Computed values

TASK run on interstitial H near the a-ZrO₂/a-Al₂O₃ interface, 2.2 Å from interface 1 in a-Al₂O₃, bonded to 1 O for q = +1 and to 1 Al for q = -1 (remark: one site in one model; the H stays a proton, with its electrons on the stack's own atoms; the same calculation in HSE06 missed its lab check) finished: defect effective U parameter centered on charge state 0 = -0.93 eV
RPBE + transition-state theory with r²SCAN vibrations run on Ca vacancy on the Ca-terminated (010) surface of CrB-type CaSi, unreconstructed surface, lowest-energy termination (remark: the same calculation in r2SCAN missed its lab check on pure metals' adatoms; uses lower magnetic states in which it wasn't relaxed) finished: log10 of the defect diffusivity along [001] in cm²/s at 300 °C = -12.5, lg(δD) for surface mass transport parallel to [001], δD in cm³/s, T = 100 °C, stoichiometric crystal = -35.5, lg(δD) for surface mass transport parallel to [001], δD in cm³/s, T = 300 °C, stoichiometric crystal = -26.4, lg(δD) for surface mass transport parallel to [001], δD in cm³/s, T = 400 °C, stoichiometric crystal = -23.8
ωB97X-D3(BJ) run on the gas-phase ligand exchange ScBr3 + Zn(C2H5)2 → Sc(C2H5)Br2 + Zn(C2H5)Br finished: reacting Sc-Br bond length in reactant 1 = 2.41 Å, Mayer bond order of the reacting Sc-Br bond in the first reactant = 1.12, Hirshfeld atomic charge on scandium in reactant 1 = 0.59 e, Zn–C interatomic distance for the bond undergoing reaction in the second reactant = 1.96 Å, Zn–C Mayer bond order in the second reactant (reacting bond) = 0.97, Hirshfeld partial charge on the Zn atom of the second reactant = 0.48 e
HSE06 run on diamond cubic silicon, Zn–vacancy defect pair (Zn_Si–Va_Si), charge -2, spin 1, about C3v symmetry, nucleus: Si with 4 Si at 2.35 to 2.37 Å, 2.37 Å from the atom with the most spin, mean of 6 alike (remark: rough, as it's sensitive to the k-mesh; the isotropic part lacks core polarization) finished: smallest-magnitude principal value of the ²⁹Si hyperfine tensor = -5.69 MHz, ²⁹Si principal hyperfine coupling constant (intermediate in magnitude) = -6.44 MHz, ²⁹Si principal hyperfine coupling constant of largest magnitude = -12.4 MHz
r²SCAN on HSE06 geometries run on 4H-silicon carbide (space group P6₃mc, no. 186), F–vacancy defect pair (F_C–Va_C), 4H polytype, charge 0, spin 1/2, on the quasi-cubic site of C and the quasi-cubic site of C, about C1 symmetry, nucleus: Si with 4 C at 1.87 to 1.89 Å, 2.9 Å from the atom with the most spin (remark: the isotropic part lacks core polarization) finished: ²⁹Si Fermi contact term = -34.3 MHz, b(²⁹Si) (A∥ = a + 2b) = -1.97 MHz
r²SCAN+rVV10 run on Be and Hf co-doped wurtzite GaN (25% and 25% of cation sites, respectively), unstressed, disorder represented by a single Ga₂₄Be₁₂Hf₁₂N₄₈ quasirandom cell finished: mean Z* of Ga normal to the c axis = 2.70 e, average Born effective charge of Ga along the c axis = 2.83 e, mean Z* of Be normal to the c axis = 1.91 e, average Born effective charge of Be along the c axis = 1.82 e, mean Z* of Hf normal to the c axis = 3.68 e, average Born effective charge of Hf along the c axis = 4.53 e
harmonic transition-state theory on optB88-vdW//rev-vdW-DF2 run on the reaction SiH2N(C(CH3)(NCH3))(CH3)* → SiHN(C(CH3)(NCH3))(CH3)* + H* on Cu(111) (remark: the same calculation in rev-vdW-DF2 missed its lab check on barriers) finished: log₁₀ of the forward rate constant kf (s⁻¹) at 200 °C = 7.2, log₁₀ of the forward rate constant kf (s⁻¹) at 300 °C = 8.3, log₁₀ of the forward rate constant kf (s⁻¹) at 400 °C = 9.1, log10 of the reverse reaction rate per site in s⁻¹ at unit coverages and 300 °C = 11.0
HSE06//r²SCAN+rVV10 run on hydroxylated α-Al₂O₃(0001) with 15.3 × 10¹⁴ bridging OH cm⁻², after replacing 5.1 × 10¹⁴ OH cm⁻² by F, reaction OH(surface) + 1/2 F2(g) → F(surface) + 1/2 O2(g) + 1/2 H2(g), 1.37 nm² slab cell (remark: not checked against measurements) finished: average reaction energy from zero to this coverage = -1.01 eV
rev-vdW-DF2 run on a parallel bilayer of SnS2 on GaS in AbbA AbC stacking, sites lettered from the bottom, anions in capitals, strained to a common lattice (remark: not checked against measurements) finished: electrostatic potential jump from the vacuum below to the vacuum above = -42.7 mV
r²SCAN run on a-In–Ga–Zn–O with cation ratio In:Ga:Zn = 1:1:4, O atom (neighbours Zn at 1.93 Å (which has 2 O), Zn at 2.05 Å (4 O), In at 2.14 Å (5 O), In at 2.15 Å (5 O); 3.14 Å from the defect) at an O vacancy (charge 0; the missing O was bonded to 1 In and 3 Zn; nearest metals Zn at 1.5 Å, Zn at 1.7 Å, Zn at 1.8 Å, In at 2.3 Å and Zn at 3.3 Å) (remark: such values missed their lab check; a learned potential made the glass) finished: ¹⁷O QCC (C_Q) = -3.13 MHz, asymmetry ηQ of the quadrupole coupling tensor = 0.57
harmonic transition-state theory on optB88-vdW//rev-vdW-DF2 run on the reaction Ta(N(CH3)2)2* + H* → Ta(N(CH3)2)* + HN(CH3)2* on Si-terminated TaSi2(10-12) (remark: the same calculation in rev-vdW-DF2 missed its lab check on barriers) finished: log10 of the site-normalized forward rate constant in s⁻¹ at unit coverages, 200 °C = 1.1, log10 of the site-normalized forward rate constant in s⁻¹ at unit coverages, 300 °C = 3.4, log10 of the site-normalized forward rate constant in s⁻¹ at unit coverages, 400 °C = 5.0, log10 of the reverse reaction rate per site in s⁻¹ at unit coverages and 300 °C = 7.2
r²SCAN run on substitutional N at the O site in a-InGaZnO with In:Ga:Zn = 2:3:1, O site originally coordinated by two Ga at 1.84 and 1.85 Å and one In at 2.16 Å (remark: a learned potential made the glass; not checked against measurements, and a related check on crystals missed; the RPA puts such levels lower in energy; one site in one model) finished: transition level ε(+1/-1) measured down from the CBM = 1.23 eV
LDA on r²SCAN+rVV10 geometries run on O vacancy at the 180° domain wall on (010) in polar orthorhombic (Pca2₁) HfO₂, unflipped tetragonal distortion, zero polar-layer shift across the wall, q = +2, defect at x = 0.25, y = 0.75, z = 0.25 of the nonpolar parent cell, 3-fold O site, areal density 1/(106 Å²) on the wall, wall migration with oxygen remaining in the same tetrahedral hole (remark: not checked against measurements) finished: energy barrier for moving the defect-free domain wall over the same wall area = 0.377 eV
r²SCAN run on copper dialuminide (space group I4/mcm, no. 140), unsupported 0.57-nm-thick nanosheet with (110) faces, made, 5-layer slab, Al-terminated on both sides, outermost Al–Al interlayer spacing 1.35 Å before relaxation, transport along [001] at 300 K, projected onto atomic spheres finished: ballistic conductance projected onto layer 1 from the top (Al), normalised to the total = 19.6 %, ballistic conductance projected onto layer 2 from the top (Al), normalised to the total = 6.5 %, ballistic conductance projected onto layer 3 from the top (Cu), normalised to the total = 47.8 %
LAK on r²SCAN geometries run on amorphous In-Ga-Zn oxide (In:Ga:Zn = 2:1:2), Zn atom (bonded to 5 O; 2.95 Å from the defect) at an O vacancy holding one H (charge +1; as H on metal; the missing O was bonded to 2 Ga and 1 Zn; nearest metals Ga at 1.8 Å, Zn at 2.1 Å, Ga at 2.3 Å, Zn at 2.9 Å and In at 3.2 Å) (remark: such values missed their lab check; a learned potential made the glass) finished: C_Q (e²qQ/h) of ⁶⁷Zn = -18.8 MHz
r²SCAN+rVV10 run on silanol-terminated SiO₂(101) in the α-cristobalite structure, αOH = 4.9 OH/nm² (single silanols only), reaction O-Hf(C5H5)(NMe2)2* + O3 → O-Hf(NMe2)2(C5H5O3)* (oxidant's insertion; following O-H* + HfCp(NMe2)3 → O-Hf(C5H5)(NMe2)2* + HNMe2; the grafted Hf is bonded to one O of the surface), in-plane supercell area 1.63 nm² (remark: not checked against measurements; a lower path may exist; a spin crossing wasn't calculated; one determinant describes ozone poorly) finished: relative energy of the transition state (zero = separated reactants) = -0.21 eV, reverse barrier = 0.64 eV
rev-vdW-DF2 run on hydrogen atom replacing selenium in a free-standing InSe monolayer (remark: a lower bound, as the guest's own compounds aren't counted; not checked against measurements) finished: formation energy in charge state 0, In-rich conditions, with H in equilibrium with H₂ gas = 1.71 eV, formation energy in charge state 0, Se-rich conditions, with H in equilibrium with H₂ gas = 2.60 eV
r²SCAN+rVV10 on rescaled rev-vdW-DF2 geometries run on H in place of one Al atom 1.1 Å below the Al-terminated Al3Ta(110) surface, H sits at the side of the vacancy, whose formation is included (remark: the same calculation in rev-vdW-DF2 missed its lab check on pure metals) finished: substitution energy (H taken from gaseous ½ H2, Al returned to solid Al) = 1.96 eV, segregation energy relative to the equivalent site 4.0 Å below the surface (negative if this site is favored) = 0.00 eV
HSE06 run on rutile titanium dioxide (space group P4₂/mnm, no. 136), substitutional Cu on the Ti site (Cu_Ti), charge 0, spin 3/2, about C1 symmetry, nucleus: Ti with 6 O at 1.88 to 2.10 Å, 3.49 Å from the atom with the most spin (remark: hardly checked against measurements for such a metal; a lower, rearranged state exists) finished: smallest-magnitude principal value of the ⁴⁷Ti hyperfine tensor = -0.39 MHz, ⁴⁷Ti principal hyperfine coupling constant (intermediate in magnitude) = -0.55 MHz, principal titanium-47 hyperfine parameter of greatest magnitude = -0.93 MHz, a_iso^core(⁴⁷Ti) = -0.02 MHz
r²SCAN+rVV10//rev-vdW-DF2 run on on-surface decomposition Ni(CH₃CH(CH₃)NCHCHNC(CH₃)CH₃)* → Ni* + CH₃CH(CH₃)NCHCHNC(CH₃)CH₃* over Ni/Si-terminated NiSi(111) (remark: this method puts whole depositions too far uphill; the surface itself rearranges) finished: reaction energy for separately adsorbed reactants and products = -0.28 eV
r²SCAN run on gallium arsenide (space group P6₃mc, no. 186), (112̄0) PSF, rigid-body shift (1/2)[11̄01] finished: normal displacement across the fault (positive for expansion) = 0.24 Å
r²SCAN+rVV10 run on Hf substituting for Ti at the 180° domain wall on (100) in tetragonal PbTiO₃, a and b constrained to SrTiO₃ substrate values, total defect charge q = 0, defect at x, y, z = (0.5, 0.5, 0.5) in the non-polar parent phase cell, one per 65 Å² of wall area (remark: not checked against measurements) finished: trapping energy of the defect at the domain wall, positive if attractive = 0.081 eV, absolute difference in defect energy between the two domains = 0.000 eV
LAK ΔSCF on r²SCAN geometries run on a-InGaZnO₄ obtained at a quenching rate of 3 K ps⁻¹, Zn atom (with a share of the trapped electrons; neighbours O at 1.97, 2.04 and 2.12 Å; nearest metal Ga at 2.55 Å; 1.8 Å from the defect) at an O vacancy (charge 0; the missing O was bonded to 2 Ga and 2 Zn; nearest metals Ga at 1.5 Å, Zn at 1.8 Å, Zn at 1.9 Å, Ga at 2.4 Å and Zn at 3.5 Å) (remark: not checked against measurements; a learned potential made the glass) finished: Zn 2p XPS binding energy shift vs. the mean over Zn atoms in the defect-free film = 0.22 eV
r²SCAN+rVV10//rev-vdW-DF2 run on CH₃C(CH₃)OH* on Co(0001) (remark: the same calculation in rev-vdW-DF2 missed its lab check) finished: ΔEf (vs. CH₄(g), H₂O(g), H₂(g)) = 2.47 eV